[r2SCAN] monoclinic HfO2 (P21/c), F on O's site next to a vacancy of O, on the O site with 3 Hf neighbours at a mean 2.08 Å and the O site with 3 Hf neighbours at a mean 2.08 Å, net spin 1 μB at charge +2 and 0 μB at charge +1, in a metastable form at charge +1 (remark: the pair isn't bound at some charges; such barriers missed their lab check, and real ones can be far lower): classical electron trapping barrier from configuration-coordinate potential energy curves, defect charge +2 before capture = 0.07 eV, Marcus barrier height for electron trapping at the defect with charge +2 = 0.04 eV